Relaxed structures from a DFT study of Cr on In's site in InAlP2 (P-4m2)

They can include metastable forms and reference structures, such as a clean host or a free molecule. Learned potentials proposed many of the starting structures, and made any amorphous part.

A periodic cell (Al12CrIn11P24, charge -3, net moment 4 μB), relaxed in DD-RSH-CAM:
48
Lattice="-4.0164 -8.0328 -5.6938 4.0164 -8.0328 5.6938 -8.0328 4.0164 5.6938" pbc="T T T"
Al -5.978 -6.002 -2.864
Al -2.049 -5.996 -2.852
Al -2.05 -10.062 -2.849
P -1.977 -12.078 -1.558
P -6.029 -8.023 -1.562
P -2.002 -8.026 -1.566
P -6.049 -4.005 -1.536
P -1.989 -3.99 -1.545
In 0.002 -12.146 0.046
In -4.012 -8.031 -0.015
In -0.012 -8.033 0.008
Cr -12.031 -4.019 0.007
In -8.133 -4.008 -0.049
In -4.013 -3.995 -0.007
In -0.006 -3.916 0.051
P 0.003 -10.063 1.53
P -4.007 -10.041 1.536
P -8.055 -6.01 1.549
P -0.005 -6.002 1.532
P 0.009 -14.135 1.566
P -4.022 -6.019 1.552
P -8.051 -2.012 1.553
P -4.008 -1.989 1.559
P 0.004 -1.927 1.573
Al -6.018 -10.089 2.846
Al -1.997 -10.047 2.839
Al -6.044 -6.034 2.839
Al -2.001 -6.035 2.845
Al -6.032 -1.994 2.836
Al -1.965 -2.016 2.837
Al 1.997 -9.999 2.861
Al 1.993 -6.075 2.859
P -6.108 -12.055 4.112
P -6.042 -8.05 4.122
P -1.995 -8.042 4.142
P 2.109 -8.037 4.13
P -6.033 -4.015 4.129
P -2.011 -4.029 4.144
P -6.047 0.014 4.132
In 0.104 -8.035 5.635
In -4.022 -8.039 5.68
In -4.018 -4.026 5.699
In 0.026 -4.04 5.687
In -4.027 0.007 5.685
P 0.023 -6.053 7.236
P -4.019 -6.037 7.245
P -4.025 -2.006 7.238
Al -1.987 -5.989 8.537
